compound & theory & remark & result \\
\hline
a-Nb$_{0.77}$Ga$_{0.23}$O$_{2.27}$ & r²SCAN+rVV10 & a learned potential made the glass & density 4.214 g/cm³; Young's modulus 67.3 GPa; mean coordination of the cations 5.28; mean bond length 1.936 Å; formation energy -2.68 eV/atom \\
a-Sn$_{0.64}$Ga$_{0.36}$O$_{1.82}$ & r²SCAN with HSE06's shift & a learned potential made the glass & refractive index at 633 nm 2.019 \\
amorphous Hf35La24Y21Zr20 oxide & r²SCAN+rVV10 & a learned potential made the glass & density 6.945 g/cm³; Young's modulus 119 GPa; mean coordination of the cations 6.49; mean bond length 2.254 Å; formation energy -3.76 eV/atom \\
a-SnInZnO$_{x}$ (Sn:In:Zn = 42:29:29) & r²SCAN with HSE06's shift & a learned potential made the glass & refractive index at 633 nm 2.089 \\
a-Al$_{0.55}$La$_{0.29}$Nb$_{0.16}$O$_{1.66}$ & r²SCAN with HSE06's shift & a learned potential made the glass & calculated Tauc gap 4.82 eV; refractive index at 633 nm 1.896 \\
a-Si$_{0.86}$Li$_{0.14}$O$_{1.79}$ & r²SCAN & a learned potential made the glass & static dielectric constant 4.64 \\
a-As$_{0.49}$Te$_{0.4}$Se$_{0.11}$ & r²SCAN with HSE06's shift & a learned potential made the glass; this method failed a lab check: Tauc gap, between like materials & calculated Tauc gap 0.714 eV \\
a-Se$_{0.6}$Ge$_{0.23}$As$_{0.17}$ & r²SCAN with HSE06's shift & a learned potential made the glass & refractive index at 1550 nm 2.641 \\